Simulation summary

Ga4AsP3 [P-43m] was studied in DFT-PBE, where its orientationally averaged effective hole mass (harmonic average) equals 0.163 mₑ.